Simulation summary

compound & symmetry & theory & largest local moment [μB] & energy advantage of parallel spin alignment over the best alternative arrangement [meV per magnetic atom] \\
\hline
V4CoNi3Cu4 intermetallic & P2/m, #10 & r2SCAN & 1.14 & -39.5 \\